{"compound": "rutile tin dioxide", "system": "N_i defect", "method": "DD-RSH-CAM", "remark": "a lower state may be missing; a charge may not be stable; the host's gap may be too wide; this method missed its lab check", "E(+2/+1) - E_VBM [eV]": 2.67, "E_CBM - E(+2/+1) [eV]": 1.47, "E(+1/0) - E_VBM [eV]": 2.74, "donor ionization energy (+1/0) [eV]": 1.40}